Computed values

Compound, Symmetry, System, measured, Theory, Remark, Calculated energy gap [eV]
CrAsTe, P2_13, -, -, HSE06 hybrid DFT, -, 1.20
MgYNi2Si2, P-3m1, "(10-10) surface, 17.4 Å film", -, DFT-LDA, -, 0.00
CaPdMnGe2, I-4m2, -, -, PBEsol+DMFT, -, 0.00
MnBiSe2Br, -, "(001)-oriented slab, ~13 Å thick, outermost Bi replaced by As", -, r2SCAN meta-GGA, -, 0.00
CoPt5Ni4, P4/mmm, "(110)-oriented surface, 7.6 Å thick", -, AM05, -, 0.00
Ta3TiC4, -, "(11-20)-oriented slab, ~8 Å thick ({110} of the parent cubic lattice), outermost Ta replaced by W", -, EV93, -, 0.00
ordered Nb5Mo0.5W0.5Sn2, I-42m, -, -, DFT (PBEsol), -, 0.00
Y2AuAg3, P4mm, "(110)-oriented surface, 5.2 Å thick", -, DFT (PBEsol), -, 0.00
CaSe, P63/mmc, -, "CaSe (NaCl type, Fm-3m): band gap 3.85 eV (single crystal, 2 K, indirect, X conduction band to Gamma valence band)", DFT (PBEsol), -, 1.53
Ag3Zn3In, P63/m, "(0001) surface, 4.6 Å film", -, HSE06 hybrid DFT, -, 0.00
YScVAsO8, I-4m2, -, -, r2SCAN meta-GGA, -, 3.73
MgZnO2, -, "(001) film, about 12 Å thick ({110} on the underlying cubic axes), with Cu for the outermost Zn", -, DFT (PBEsol), -, 0.00
Sc2RuCo, P4/mmm, "(110)-oriented surface, 8.8 Å thick", -, r2SCAN meta-GGA, -, 0.00
ThFe2Ge2, I4/mmm, -, -, HSE06 hybrid DFT, -, 0.00
Ba2Ca3Ag2, C2/m, "(001)-oriented surface, 8.8 Å thick", -, DFT (PBEsol), -, 0.00
RhAuCu2, P4/mmm, "(110)-oriented surface, 3.9 Å thick", -, r2SCAN meta-GGA, -, 0.00
Sr2Mg6Zn3, P-62m, -, -, r2SCAN meta-GGA, -, 0.00
BaCoTe2O8, C2/m, "(100)-oriented surface, 8.5 Å thick", -, r2SCAN meta-GGA, -, 1.09
SrCuMnGe2, I-4m2, -, -, HSE06 hybrid DFT, -, 0.00
YWN2, Pnma, "(001)-oriented surface, 15.6 Å thick", -, HISS, -, 0.00
Ba2Ga3Si, P-6m2, -, -, HSE06 hybrid DFT, -, 0.00
ordered In0.5Al0.5As0.5Sb0.5, Pmmn, -, -, HSE06 hybrid DFT, -, 0.00
ZrSn2SSe5, Cm, "sheet, 1 layer", -, HSE12s, -, 1.13
elemental gallium-III, I4/mmm, "(110)-oriented surface, 6.0 Å thick", "bulk Ga (phase not stated): band gap 0 eV (a metal, no gap)", DFT (PBEsol), -, 0.00
Sc2SnN, -, "(11-20) film, about 10 Å thick (on the ordered crystal's own axes), with Lu for the outermost Sc", -, HSEsol, -, 0.00
MgCdS2, Pmc21, "(010) surface, 21.1 Å film", -, HISS, -, 3.73
YPd2Ga, -, "(100)-oriented slab, ~7 Å thick, outermost Ga replaced by Si", -, r2SCAN meta-GGA, -, 0.00
WAlGe, I4mm, -, -, r2SCAN meta-GGA, -, 0.00
MnAu3, P6_3/mmc, -, -, PBEsol+SOC, not the ground state, 0.00
YCu2Zn, Pnma, "(100) surface, 3.4 Å film", -, HSE06 hybrid DFT, -, 0.00
Cs2AgNbS4, Fddd, "(010)-oriented surface, 7.0 Å thick", -, DFT (PBEsol), -, 2.11
Pd4Si, -, "(101)-oriented slab, ~9 Å thick, outermost Pd replaced by Pt", -, HSEsol, -, 0.00